First-principles data

- hexagonal GaN, Sn_Ga-Zn_Ga associate: HSE06 hybrid DFT (remark: shallow levels aren't counted) only thermodynamically stable charge state 0 e
- zincblende SiC, Ge_Si center: HSE06 hybrid DFT (remark: shallow levels aren't counted) only thermodynamically stable charge state 0 e
- α-Ge, As_Ge-N_Ge associate: HSE06 hybrid DFT (remark: shallow levels aren't counted) only thermodynamically stable charge state 0 e
- diamond cubic Si (No. 227), Sb_Si-O_i associate: HSE06 hybrid DFT (remark: shallow levels aren't counted) only thermodynamically stable charge state 1 e
- zincblende GaAs (No. 216), In_Ga-Se_As associate: HSE06 hybrid DFT (remark: shallow levels aren't counted) only thermodynamically stable charge state 1 e
- B4 ZnO, Al_Zn-H_i associate: HSE06 hybrid DFT (remark: shallow levels aren't counted) only thermodynamically stable charge state 2 e